Relaxed structures from a DFT study of Mg on Si's site at the C core of the basal 90° Shockley partial in SiC (P63mc)

They can include metastable forms and reference structures, such as a clean host or a free molecule. Learned potentials proposed many of the starting structures, and made any amorphous part.

The defect in the dipole's cell (C448MgSi447), relaxed in r2SCAN:
896
Lattice="19.5527 -20.1928 -1.5565 17.7566 20.1928 1.5522 0 0 12.3107" pbc="T T T"
C 8.88 -5.498 -0.053
Si 8.902 -2.735 -0.07
C 17.578 -17.965 -0.015
Si 19.368 -17.341 -0.011
C 19.454 -15.449 -0.012
Si 15.939 -14.794 -0.011
Si 21.242 -14.823 -0.013
C 15.97 -12.904 -0.011
C 21.284 -12.922 -0.014
Si 14.206 -12.272 -0.011
Si 19.512 -12.287 -0.012
Si 24.853 -12.31 -0.021
C 14.205 -10.4 -0.011
C 19.522 -10.396 -0.011
C 24.866 -10.399 -0.015
Si 12.43 -9.785 -0.014
Si 17.743 -9.764 -0.01
Si 23.084 -9.756 -0.012
Si 28.433 -9.76 -0.016
C 12.412 -7.911 -0.019
C 17.723 -7.873 -0.009
C 23.077 -7.846 -0.009
C 28.442 -7.832 -0.009
Si 8.883 -7.356 -0.033
Si 14.175 -7.28 -0.007
Si 19.491 -7.24 -0.008
Si 24.858 -7.198 -0.008
Si 30.233 -7.205 -0.017
C 14.138 -5.415 0.003
C 19.44 -5.351 -0.006
C 24.831 -5.287 -0.003
C 30.259 -5.289 -0.021
Si 10.657 -4.872 -0.004
Si 5.397 -4.819 -0.017
Si 15.879 -4.744 0
Si 21.204 -4.707 -0.008
Si 32.078 -4.689 -0.011
Si 26.619 -4.618 0.031
C 5.474 -2.93 -0.017
C 15.809 -2.854 0.026
C 21.093 -2.811 -0.01
C 32.161 -2.784 -0.017
Si 14.01 -2.275 -0.003
Si 3.774 -2.241 0.009
Si 19.272 -2.2 -0.004
Si 24.644 -2.116 0.013
Si 30.373 -2.107 -0.029
C 13.803 -0.368 0.033
C 19.061 -0.313 -0.002
C 36.007 -0.304 -0.007
C 26.566 -2.684 0.092
C 4.054 -0.349 0.065
Si 5.933 0.239 0.116
Si 12.051 0.273 0.126
C 10.577 -3.065 0.151
Si 27.171 0.538 0.371
Si 9.426 0.193 1.215
C 7.982 -3.084 1.442
Si 25.08 0.535 1.404
C 8.973 2.087 1.4
C 20.229 -17.98 1.531
Si 22.036 -17.362 1.533
C 22.119 -15.467 1.526
C 16.806 -15.432 1.526
Si 23.918 -14.851 1.518
Si 18.584 -14.808 1.526
C 13.326 -12.882 1.529
C 18.624 -12.913 1.526
C 23.954 -12.94 1.519
Si 16.857 -12.28 1.527
Si 22.178 -12.295 1.524
C 11.55 -10.409 1.527
C 16.862 -10.399 1.528
C 22.192 -10.395 1.527
C 27.54 -10.409 1.522
Si 9.774 -9.807 1.525
Si 15.086 -9.776 1.529
Si 20.409 -9.762 1.528
Si 25.76 -9.754 1.524
C 9.765 -7.941 1.514
C 15.067 -7.897 1.53
C 20.393 -7.863 1.53
C 25.763 -7.833 1.529
Si 11.535 -7.325 1.528
Si 16.827 -7.256 1.532
Si 22.168 -7.226 1.53
Si 27.548 -7.188 1.534
C 6.232 -5.476 1.524
C 11.516 -5.467 1.538
C 16.78 -5.373 1.537
C 22.122 -5.331 1.532
C 27.557 -5.268 1.547
Si 8.002 -4.935 1.495
Si 13.25 -4.787 1.532
Si 18.533 -4.726 1.535
Si 23.894 -4.676 1.534
Si 29.383 -4.656 1.533
C 2.877 -2.873 1.541
C 13.173 -2.895 1.55
C 18.432 -2.833 1.543
C 23.78 -2.782 1.536
C 29.454 -2.759 1.533
Si 6.317 -2.364 1.546
Si 21.943 -2.176 1.534
Si 33.113 -2.173 1.527
C 1.341 -0.318 1.548
C 21.697 -0.293 1.531
C 33.358 -0.28 1.5
Si 19.898 0.327 1.541
Si 35.158 0.337 1.523
Si 29.925 0.395 1.525
C 3.351 2.192 1.547
C 19.728 2.221 1.543
Si 5.178 2.795 1.54
Si 10.762 2.769 1.519
Si 16.163 2.823 1.547
Si 21.472 2.865 1.54
Si 31.857 2.895 1.544
C 5.248 4.695 1.532
C 10.688 4.665 1.532
C 16.072 4.715 1.543
C 21.398 4.749 1.546
C 31.921 4.78 1.543
Si 7.055 5.308 1.506
Si 12.474 5.32 1.54
Si 17.842 5.356 1.543
Si 28.427 5.459 1.549
C 7.078 7.229 1.525
C 12.444 7.229 1.541
C 17.8 7.252 1.544
C 23.119 7.282 1.548
C 28.426 7.324 1.544
Si 10.655 7.856 1.537
Si 16.015 7.872 1.544
Si 21.342 7.885 1.545
Si 26.652 7.917 1.549
C 10.658 9.773 1.541
C 16.006 9.766 1.544
C 21.327 9.763 1.543
C 26.644 9.779 1.54
Si 14.229 10.403 1.544
Si 19.556 10.394 1.544
Si 24.867 10.381 1.541
C 24.862 12.25 1.538
C 14.249 12.309 1.547
C 19.567 12.285 1.545
Si 16.037 12.929 1.547
Si 21.341 12.894 1.544
C 16.091 14.823 1.549
C 21.381 14.777 1.545
Si 17.885 15.448 1.55
Si 11.395 -2.32 1.558
Si 16.632 -2.218 1.552
Si 27.661 -2.093 1.608
C 11.16 -0.417 1.59
C 16.406 -0.329 1.563
Si 3.148 0.301 1.563
Si 14.589 0.283 1.587
C 14.393 2.181 1.553
C 30.083 2.289 1.559
C 24.912 2.387 1.552
Si 26.663 2.992 1.603
C 26.666 4.847 1.574
Si 23.149 5.403 1.552
C 17.997 17.345 1.554
Si 16.25 17.994 1.552
C 28.156 -0.239 1.738
C 6.735 -0.535 1.752
C 8.266 -0.551 2.45
Si 8.802 -2.376 2.928
C 8.88 -5.493 3.036
Si 24.686 -2.12 3.045
C 24.414 -0.237 3.001
C 30.819 -0.249 3.015
Si 22.557 0.36 3.05
Si 7.938 2.717 2.968
C 7.955 4.64 3.022
C 17.573 -17.964 3.065
Si 19.364 -17.341 3.068
C 19.452 -15.448 3.066
Si 15.95 -14.781 3.067
Si 21.24 -14.822 3.064
C 15.978 -12.898 3.067
C 21.283 -12.921 3.063
Si 14.209 -12.277 3.069
Si 19.511 -12.288 3.066
Si 24.855 -12.312 3.056
C 14.208 -10.406 3.069
C 19.522 -10.397 3.067
C 24.867 -10.4 3.063
Si 12.434 -9.795 3.066
Si 17.743 -9.767 3.068
Si 23.085 -9.757 3.065
Si 28.432 -9.76 3.064
C 12.421 -7.928 3.063
C 17.723 -7.876 3.07
C 23.078 -7.846 3.068
C 28.441 -7.831 3.074
Si 8.885 -7.352 3.055
Si 14.177 -7.283 3.066
Si 19.491 -7.242 3.07
Si 24.859 -7.2 3.068
Si 30.233 -7.206 3.075
C 14.138 -5.407 3.07
C 19.441 -5.354 3.073
C 24.834 -5.29 3.07
C 30.261 -5.289 3.084
Si 5.392 -4.826 3.074
Si 10.623 -4.83 3.055
Si 15.88 -4.747 3.074
Si 21.204 -4.709 3.072
Si 32.085 -4.697 3.074
Si 26.622 -4.621 3.076
C 5.462 -2.947 3.087
C 10.569 -2.932 3.084
C 15.78 -2.853 3.082
C 21.09 -2.816 3.074
C 32.18 -2.802 3.079
C 26.574 -2.689 3.079
Si 13.988 -2.251 3.087
Si 3.76 -2.25 3.087
Si 19.275 -2.2 3.079
Si 30.411 -2.111 3.07
C 3.964 -0.352 3.107
C 13.705 -0.363 3.139
C 19.054 -0.314 3.075
C 35.996 -0.302 3.073
Si 5.758 0.237 3.141
Si 0.498 0.322 3.091
Si 17.256 0.313 3.089
Si 32.561 0.361 3.052
C 6.066 2.128 3.061
C 11.667 2.124 3.086
C 17.077 2.207 3.084
C 22.357 2.247 3.082
C 32.71 2.255 3.076
C 27.527 2.377 3.149
Si 13.462 2.785 3.09
Si 18.831 2.844 3.08
Si 24.073 2.929 3.102
Si 34.484 2.872 3.076
Si 29.277 3 3.093
C 13.38 4.684 3.08
C 18.744 4.731 3.082
C 24.032 4.801 3.102
C 29.301 4.851 3.083
Si 9.759 5.283 3.065
Si 15.161 5.337 3.082
Si 20.503 5.373 3.083
Si 25.784 5.445 3.108
Si 31.07 5.437 3.082
C 9.758 7.21 3.074
C 15.123 7.24 3.082
C 20.464 7.262 3.084
C 25.77 7.312 3.092
Si 7.978 7.864 3.068
Si 13.334 7.862 3.082
Si 18.684 7.878 3.083
Si 23.994 7.902 3.087
Si 29.311 7.921 3.083
C 13.331 9.768 3.083
C 18.671 9.765 3.083
C 23.982 9.769 3.081
Si 11.553 10.42 3.081
Si 16.897 10.399 3.083
Si 22.207 10.384 3.083
C 11.567 12.343 3.085
C 16.915 12.297 3.085
C 22.207 12.263 3.082
Si 18.695 12.916 3.085
Si 23.979 12.851 3.078
Si 13.364 12.951 3.084
C 18.746 14.806 3.087
C 13.408 14.851 3.085
Si 20.529 15.424 3.086
Si 15.217 15.467 3.087
C 15.323 17.365 3.088
Si 18.901 17.978 3.094
Si 11.827 0.223 3.19
Si 27.876 0.565 3.444
Si 8.337 0.209 4.285
C 8.039 -3.012 4.504
Si 29.969 0.541 4.473
C 8.795 2.079 4.494
C 20.228 -17.979 4.605
Si 22.034 -17.359 4.607
C 22.118 -15.465 4.601
C 16.804 -15.435 4.606
Si 18.583 -14.809 4.606
Si 23.918 -14.849 4.593
C 13.323 -12.89 4.608
C 18.624 -12.914 4.605
C 23.954 -12.939 4.595
Si 16.857 -12.28 4.607
Si 22.178 -12.295 4.601
C 11.551 -10.412 4.605
C 16.861 -10.398 4.608
C 22.192 -10.396 4.604
C 27.539 -10.41 4.599
Si 9.775 -9.811 4.603
Si 15.085 -9.774 4.607
Si 20.41 -9.761 4.606
Si 25.76 -9.754 4.602
C 9.768 -7.949 4.591
C 15.065 -7.892 4.607
C 20.396 -7.862 4.608
C 25.761 -7.831 4.608
Si 11.532 -7.324 4.593
Si 16.827 -7.256 4.608
Si 22.172 -7.224 4.608
Si 27.544 -7.179 4.613
C 6.25 -5.467 4.601
C 11.509 -5.461 4.585
C 16.777 -5.372 4.612
C 22.13 -5.327 4.609
C 27.535 -5.244 4.626
Si 8.015 -4.874 4.567
Si 13.252 -4.798 4.607
Si 18.531 -4.727 4.612
Si 23.906 -4.669 4.607
Si 29.338 -4.604 4.609
C 2.868 -2.868 4.622
C 13.186 -2.916 4.615
C 18.42 -2.834 4.614
C 23.816 -2.766 4.6
C 29.337 -2.63 4.606
Si 11.418 -2.364 4.628
Si 6.359 -2.305 4.611
Si 16.618 -2.218 4.619
Si 21.958 -2.173 4.604
Si 33.124 -2.174 4.609
C 1.351 -0.317 4.638
C 16.412 -0.33 4.624
C 21.7 -0.293 4.581
C 33.358 -0.282 4.607
Si 14.602 0.286 4.641
Si 19.899 0.328 4.603
Si 35.156 0.338 4.616
Si 25.121 0.387 4.601
C 3.364 2.188 4.63
C 14.403 2.182 4.623
C 19.725 2.221 4.618
C 24.96 2.285 4.633
C 30.141 2.391 4.622
Si 10.688 2.688 4.596
Si 5.198 2.782 4.622
Si 16.167 2.826 4.621
Si 21.466 2.865 4.618
Si 31.891 2.937 4.618
C 10.655 4.622 4.608
C 5.255 4.686 4.611
C 16.075 4.716 4.62
C 21.396 4.751 4.622
C 31.941 4.809 4.619
Si 7.062 5.294 4.584
Si 12.455 5.298 4.616
Si 17.843 5.357 4.621
Si 23.142 5.416 4.628
Si 28.427 5.448 4.632
C 7.08 7.221 4.602
C 12.436 7.217 4.618
C 17.8 7.252 4.621
C 23.115 7.29 4.626
C 28.427 7.316 4.624
Si 10.653 7.856 4.614
Si 16.015 7.871 4.62
Si 21.34 7.888 4.623
Si 26.653 7.914 4.628
C 10.657 9.773 4.618
C 16.006 9.766 4.621
C 21.325 9.764 4.622
C 26.644 9.774 4.618
Si 14.229 10.405 4.621
Si 19.555 10.394 4.622
Si 24.868 10.38 4.62
C 14.248 12.312 4.623
C 19.565 12.284 4.624
C 24.865 12.25 4.616
Si 16.037 12.93 4.624
Si 21.339 12.892 4.623
C 16.09 14.824 4.625
C 21.375 14.774 4.625
Si 17.884 15.45 4.627
C 17.994 17.348 4.631
Si 16.245 17.995 4.629
Si 27.381 -2.064 4.674
C 6.589 -0.407 4.677
Si 3.169 0.298 4.662
Si 26.67 2.973 4.676
C 26.664 4.834 4.65
C 11.029 -0.53 4.827
C 26.896 -0.233 4.8
C 9.487 -0.556 5.494
Si 8.971 -2.394 5.969
C 17.578 -17.965 6.141
Si 19.368 -17.341 6.145
C 19.455 -15.449 6.144
Si 15.939 -14.794 6.144
Si 21.242 -14.823 6.142
C 15.971 -12.905 6.144
C 21.284 -12.922 6.141
Si 14.206 -12.274 6.145
Si 19.512 -12.288 6.143
Si 24.853 -12.31 6.134
C 14.206 -10.403 6.144
C 19.522 -10.397 6.144
C 24.866 -10.399 6.141
Si 12.431 -9.789 6.144
Si 17.743 -9.765 6.145
Si 23.084 -9.756 6.143
Si 28.433 -9.761 6.139
C 12.414 -7.918 6.139
C 17.724 -7.874 6.146
C 23.078 -7.846 6.147
C 28.442 -7.832 6.146
Si 8.884 -7.354 6.126
Si 14.174 -7.281 6.146
Si 19.492 -7.241 6.147
Si 24.858 -7.199 6.147
Si 30.233 -7.205 6.138
C 8.888 -5.505 6.098
C 14.133 -5.405 6.149
C 19.442 -5.352 6.148
C 30.259 -5.289 6.135
Si 10.648 -4.884 6.139
Si 5.396 -4.816 6.135
Si 21.206 -4.707 6.147
Si 32.079 -4.689 6.144
C 10.65 -3.055 6.119
C 5.46 -2.93 6.128
C 21.096 -2.811 6.143
C 32.161 -2.784 6.139
Si 19.277 -2.198 6.149
Si 30.373 -2.107 6.127
C 24.237 -0.262 6.105
C 36.007 -0.304 6.149
C 30.641 -0.216 6.08
Si 22.493 0.35 6.131
Si 32.494 0.372 6.124
C 11.693 2.126 6.136
Si 7.95 2.723 6.082
C 7.957 4.645 6.121
Si 9.759 5.286 6.142
Si 7.978 7.864 6.145
C 24.832 -5.287 6.153
Si 15.878 -4.748 6.151
Si 26.619 -4.618 6.187
C 15.781 -2.856 6.155
C 26.566 -2.684 6.247
Si 13.992 -2.259 6.165
Si 3.769 -2.239 6.161
Si 24.645 -2.116 6.169
C 13.79 -0.365 6.181
C 4.042 -0.346 6.218
C 19.064 -0.312 6.152
Si 11.998 0.231 6.215
Si 0.493 0.323 6.166
Si 17.249 0.312 6.165
C 6.095 2.139 6.176
C 17.073 2.206 6.162
C 22.348 2.246 6.153
C 32.698 2.257 6.155
C 27.516 2.354 6.228
Si 13.472 2.796 6.151
Si 18.83 2.841 6.159
Si 24.067 2.934 6.156
Si 29.269 2.948 6.176
Si 34.48 2.868 6.157
C 13.385 4.69 6.155
C 18.744 4.729 6.16
C 24.03 4.803 6.16
C 29.294 4.82 6.169
Si 15.164 5.34 6.157
Si 20.503 5.372 6.162
Si 25.784 5.443 6.182
Si 31.064 5.425 6.16
C 9.759 7.212 6.151
C 15.125 7.241 6.158
C 20.464 7.261 6.162
C 25.77 7.31 6.169
Si 13.335 7.861 6.155
Si 18.684 7.877 6.161
Si 23.994 7.902 6.165
Si 29.312 7.92 6.161
C 13.333 9.766 6.158
C 18.67 9.764 6.161
C 23.982 9.768 6.16
Si 11.555 10.415 6.158
Si 16.897 10.399 6.161
Si 22.21 10.387 6.16
C 11.573 12.332 6.163
C 16.914 12.297 6.163
C 22.213 12.267 6.159
Si 13.367 12.949 6.164
Si 18.694 12.916 6.163
Si 23.988 12.861 6.156
C 13.414 14.848 6.168
C 18.743 14.807 6.165
Si 20.526 15.427 6.165
Si 15.22 15.466 6.166
C 15.33 17.364 6.169
Si 18.897 17.98 6.174
Si 5.917 0.242 6.264
Si 27.171 0.538 6.527
Si 9.408 0.207 7.326
C 8.02 -3.029 7.496
Si 8.019 -4.875 7.611
Si 25.081 0.535 7.56
C 8.97 2.1 7.559
C 20.23 -17.98 7.687
Si 22.037 -17.362 7.689
C 22.119 -15.467 7.682
C 16.806 -15.432 7.682
Si 23.919 -14.852 7.674
Si 18.584 -14.807 7.682
C 13.326 -12.882 7.684
C 18.624 -12.913 7.682
C 23.954 -12.941 7.675
Si 16.857 -12.28 7.682
Si 22.178 -12.295 7.68
C 11.55 -10.408 7.684
C 16.861 -10.399 7.683
C 22.192 -10.396 7.682
C 27.54 -10.409 7.677
Si 9.774 -9.806 7.682
Si 15.085 -9.775 7.683
Si 20.409 -9.762 7.684
Si 25.76 -9.755 7.68
C 9.764 -7.942 7.67
C 15.066 -7.896 7.682
C 20.394 -7.863 7.686
C 25.763 -7.833 7.685
Si 11.532 -7.32 7.684
Si 16.826 -7.255 7.685
Si 22.168 -7.226 7.685
Si 27.548 -7.188 7.69
C 6.246 -5.459 7.671
C 11.51 -5.467 7.684
C 16.779 -5.372 7.687
C 22.122 -5.332 7.688
C 27.557 -5.268 7.702
Si 13.242 -4.786 7.691
Si 18.531 -4.726 7.687
Si 23.894 -4.676 7.69
Si 29.383 -4.656 7.688
C 2.879 -2.872 7.697
C 13.169 -2.896 7.697
C 18.429 -2.833 7.684
C 23.78 -2.782 7.692
C 29.454 -2.759 7.689
Si 6.341 -2.361 7.665
Si 11.384 -2.327 7.663
Si 16.628 -2.217 7.691
Si 21.943 -2.176 7.689
Si 33.113 -2.173 7.683
C 11.151 -0.416 7.727
C 1.339 -0.318 7.705
C 16.403 -0.329 7.709
C 21.697 -0.293 7.687
C 33.358 -0.28 7.656
Si 3.144 0.302 7.718
Si 14.584 0.281 7.734
Si 19.897 0.327 7.696
Si 35.158 0.337 7.679
Si 29.925 0.395 7.68
C 3.35 2.193 7.703
C 14.388 2.179 7.703
C 19.728 2.221 7.698
C 30.083 2.289 7.714
C 24.912 2.386 7.708
Si 5.178 2.796 7.692
Si 10.755 2.765 7.661
Si 16.16 2.822 7.7
Si 21.472 2.864 7.696
Si 31.857 2.895 7.699
C 5.249 4.696 7.687
C 10.689 4.665 7.683
C 16.071 4.714 7.698
C 21.398 4.749 7.701
C 26.666 4.847 7.73
C 31.921 4.78 7.699
Si 7.055 5.309 7.659
Si 12.473 5.319 7.693
Si 17.841 5.355 7.698
Si 23.149 5.403 7.708
Si 28.427 5.459 7.705
C 7.078 7.229 7.68
C 12.445 7.229 7.695
C 17.799 7.251 7.699
C 23.119 7.282 7.704
C 28.427 7.323 7.7
Si 10.655 7.856 7.692
Si 16.014 7.871 7.698
Si 21.342 7.886 7.701
Si 26.652 7.915 7.706
C 10.658 9.773 7.696
C 16.006 9.765 7.699
C 21.327 9.764 7.699
C 26.644 9.776 7.697
Si 14.229 10.403 7.699
Si 19.556 10.394 7.699
Si 24.868 10.382 7.698
C 24.864 12.249 7.693
C 14.249 12.309 7.702
C 19.567 12.285 7.7
Si 16.036 12.929 7.702
Si 21.342 12.895 7.698
C 16.09 14.823 7.705
C 21.379 14.777 7.698
Si 17.884 15.449 7.706
C 17.995 17.345 7.712
Si 16.249 17.995 7.708
Si 27.662 -2.093 7.763
Si 26.663 2.992 7.758
C 6.715 -0.524 7.886
C 28.156 -0.239 7.894
C 8.238 -0.527 8.559
Si 8.806 -2.368 9.018
C 10.489 -2.968 9.06
Si 7.936 2.725 9.114
C 17.573 -17.964 9.22
Si 19.364 -17.34 9.223
C 19.452 -15.448 9.221
Si 15.949 -14.78 9.222
Si 21.24 -14.822 9.22
C 15.977 -12.896 9.223
C 21.282 -12.921 9.219
Si 14.208 -12.274 9.224
Si 19.511 -12.287 9.221
Si 24.855 -12.312 9.212
C 14.207 -10.402 9.224
C 19.521 -10.396 9.223
C 24.868 -10.4 9.218
Si 12.432 -9.788 9.223
Si 17.742 -9.765 9.223
Si 23.085 -9.757 9.221
Si 28.432 -9.76 9.219
C 12.418 -7.92 9.22
C 17.722 -7.874 9.225
C 23.078 -7.846 9.224
C 28.441 -7.831 9.229
Si 8.88 -7.339 9.202
Si 14.176 -7.28 9.219
Si 19.49 -7.241 9.225
Si 24.859 -7.2 9.224
Si 30.233 -7.206 9.231
C 8.87 -5.481 9.175
C 14.139 -5.413 9.217
C 19.438 -5.352 9.227
C 24.834 -5.29 9.225
C 30.261 -5.289 9.24
Si 5.4 -4.82 9.218
Si 10.611 -4.793 9.191
Si 15.877 -4.742 9.224
Si 21.202 -4.709 9.226
Si 32.085 -4.697 9.23
Si 26.622 -4.621 9.231
C 5.488 -2.941 9.23
C 15.801 -2.849 9.214
C 21.086 -2.816 9.227
C 32.18 -2.802 9.234
C 26.574 -2.689 9.235
Si 3.774 -2.252 9.236
Si 19.269 -2.201 9.23
Si 24.685 -2.12 9.201
Si 30.411 -2.111 9.226
C 19.051 -0.316 9.228
C 35.997 -0.302 9.23
C 24.413 -0.237 9.157
C 30.819 -0.249 9.17
Si 0.499 0.321 9.247
Si 17.251 0.308 9.241
Si 22.556 0.359 9.205
Si 32.561 0.362 9.207
C 6.065 2.128 9.216
C 11.672 2.137 9.231
C 17.075 2.205 9.237
C 22.357 2.246 9.237
C 32.71 2.256 9.232
Si 13.468 2.791 9.242
Si 18.829 2.842 9.234
Si 34.484 2.872 9.231
Si 29.277 3 9.249
C 7.956 4.644 9.178
C 13.382 4.687 9.235
C 18.744 4.73 9.236
C 29.301 4.852 9.239
Si 9.761 5.283 9.217
Si 15.163 5.339 9.237
Si 20.503 5.373 9.239
Si 31.07 5.438 9.238
C 9.759 7.209 9.229
C 15.124 7.241 9.238
C 20.464 7.262 9.239
C 25.77 7.312 9.248
Si 7.978 7.864 9.223
Si 13.335 7.863 9.236
Si 18.684 7.878 9.238
Si 23.994 7.903 9.243
Si 29.311 7.921 9.239
C 13.332 9.768 9.238
C 18.671 9.765 9.238
C 23.982 9.769 9.237
Si 11.553 10.42 9.236
Si 16.898 10.399 9.238
Si 22.21 10.388 9.237
C 11.567 12.343 9.24
C 16.915 12.297 9.24
C 22.212 12.268 9.236
Si 18.695 12.917 9.24
Si 23.986 12.866 9.23
Si 13.364 12.951 9.24
C 18.747 14.807 9.243
C 13.408 14.851 9.241
Si 20.531 15.425 9.24
Si 15.217 15.467 9.243
C 15.323 17.365 9.244
Si 13.994 -2.268 9.257
C 3.963 -0.353 9.263
C 13.713 -0.364 9.287
Si 5.749 0.237 9.286
Si 11.869 0.238 9.28
C 27.527 2.377 9.304
Si 24.072 2.929 9.257
C 24.032 4.801 9.257
Si 25.784 5.445 9.264
Si 18.902 17.978 9.25
Si 27.876 0.565 9.599
Si 8.3 0.215 10.329
Si 29.969 0.541 10.628
Si 23.918 -14.85 10.749
C 9.767 -7.937 10.742
Si 11.531 -7.296 10.747
C 11.508 -5.426 10.74
Si 8.014 -4.891 10.702
C 8.053 -2.981 10.664
C 21.697 -0.293 10.736
C 8.781 2.091 10.657
Si 7.063 5.294 10.742
C 20.229 -17.979 10.761
Si 22.034 -17.359 10.763
C 22.118 -15.465 10.757
C 16.804 -15.434 10.761
Si 18.583 -14.809 10.761
C 13.323 -12.888 10.763
C 18.623 -12.913 10.761
C 23.954 -12.94 10.751
Si 16.856 -12.279 10.762
Si 22.178 -12.295 10.757
C 11.55 -10.408 10.76
C 16.861 -10.397 10.763
C 22.192 -10.395 10.76
C 27.539 -10.41 10.754
Si 9.776 -9.803 10.756
Si 15.085 -9.771 10.762
Si 20.409 -9.76 10.761
Si 25.76 -9.754 10.758
C 15.064 -7.891 10.762
C 20.395 -7.86 10.763
C 25.761 -7.831 10.763
Si 16.824 -7.252 10.764
Si 22.171 -7.223 10.763
Si 27.544 -7.179 10.768
C 6.249 -5.459 10.754
C 16.774 -5.369 10.767
C 22.129 -5.326 10.764
C 27.535 -5.244 10.781
Si 13.274 -4.773 10.764
Si 18.528 -4.726 10.767
Si 23.905 -4.669 10.763
Si 29.338 -4.604 10.765
C 13.347 -2.958 10.782
C 2.881 -2.868 10.776
C 18.42 -2.833 10.77
C 23.813 -2.767 10.755
C 29.337 -2.63 10.761
Si 6.358 -2.298 10.768
Mg 11.405 -2.33 10.758
Si 16.614 -2.224 10.774
Si 21.954 -2.174 10.759
Si 33.124 -2.174 10.764
Si 27.38 -2.064 10.829
C 6.602 -0.41 10.831
C 1.355 -0.318 10.795
C 16.41 -0.332 10.779
C 33.358 -0.282 10.762
Si 3.172 0.297 10.82
Si 14.603 0.285 10.794
Si 19.895 0.326 10.758
Si 35.156 0.338 10.772
Si 25.12 0.387 10.756
C 3.365 2.187 10.787
C 14.404 2.185 10.778
C 19.723 2.22 10.772
C 24.96 2.285 10.789
C 30.141 2.391 10.777
Si 10.697 2.695 10.753
Si 5.199 2.781 10.779
Si 16.169 2.825 10.776
Si 21.465 2.864 10.773
Si 31.891 2.938 10.773
Si 26.67 2.973 10.832
C 10.659 4.624 10.764
C 5.256 4.685 10.768
C 16.076 4.716 10.775
C 21.395 4.75 10.777
C 26.664 4.834 10.806
C 31.941 4.809 10.775
Si 12.459 5.301 10.771
Si 17.844 5.357 10.776
Si 23.142 5.416 10.783
Si 28.427 5.449 10.788
C 7.081 7.221 10.758
C 12.437 7.219 10.773
C 17.801 7.252 10.776
C 23.115 7.29 10.781
C 28.426 7.317 10.78
Si 10.653 7.856 10.769
Si 16.016 7.873 10.775
Si 21.34 7.889 10.778
Si 26.652 7.916 10.784
C 10.657 9.773 10.774
C 16.007 9.767 10.776
C 21.326 9.767 10.777
C 26.644 9.777 10.774
Si 14.229 10.406 10.776
Si 19.555 10.395 10.777
Si 24.868 10.383 10.774
C 14.249 12.312 10.778
C 19.567 12.286 10.778
C 24.863 12.253 10.769
Si 16.037 12.93 10.779
Si 21.342 12.896 10.776
C 16.091 14.825 10.781
C 21.381 14.778 10.778
Si 17.885 15.45 10.782
C 17.996 17.349 10.788
Si 16.247 17.995 10.785
C 10.99 -0.195 10.983
C 26.895 -0.233 10.955
C 9.686 -0.287 11.428
C 30.641 -0.216 12.235
Si 7.945 2.721 12.241
C 24.236 -0.262 12.26
Si 0.494 0.323 12.321
Si 17.247 0.308 12.321
Si 22.492 0.35 12.285
Si 32.494 0.372 12.28
C 6.096 2.135 12.335
C 11.717 2.157 12.312
C 17.073 2.204 12.318
C 22.348 2.246 12.308
C 32.698 2.257 12.31
Si 13.489 2.813 12.312
Si 18.829 2.84 12.315
Si 24.067 2.934 12.311
Si 29.269 2.948 12.332
Si 34.48 2.869 12.313
C 7.959 4.643 12.28
C 13.392 4.701 12.311
C 18.744 4.729 12.315
C 24.029 4.803 12.315
C 29.294 4.821 12.325
Si 9.76 5.285 12.299
Si 15.169 5.346 12.312
Si 20.503 5.372 12.317
Si 25.784 5.443 12.337
Si 31.064 5.427 12.316
C 9.759 7.211 12.306
C 15.127 7.245 12.314
C 20.464 7.261 12.317
C 25.77 7.31 12.324
Si 7.978 7.864 12.301
Si 13.336 7.862 12.311
Si 18.684 7.878 12.316
Si 23.994 7.902 12.32
Si 29.311 7.923 12.316
C 13.333 9.766 12.313
C 18.671 9.765 12.316
C 23.982 9.769 12.314
Si 11.555 10.415 12.314
Si 16.897 10.399 12.316
Si 22.21 10.388 12.315
C 11.573 12.332 12.318
C 16.915 12.298 12.318
C 22.213 12.27 12.315
Si 13.367 12.949 12.319
Si 18.695 12.917 12.317
Si 23.988 12.861 12.309
C 13.415 14.848 12.323
C 18.747 14.808 12.32
Si 20.531 15.427 12.319
Si 15.22 15.466 12.321
C 15.33 17.364 12.324
Si 18.904 17.979 12.329
C 27.516 2.354 12.383
